tetragonal Ag(XeF2)2(PF6) [I4/mcm] / r²SCAN+rVV10 / calculated band-gap energy 1.70 eV
tetragonal RbPu2Br5 [I4/mcm] / r²SCAN+U / calculated band-gap energy 0.36 eV